Computed values

HfW4C5 [R-3m], (01-18) surface | r2SCAN | work function: 4.16 eV
SrNi5 (101) [Pnma] | r2SCAN | work function: 3.05 eV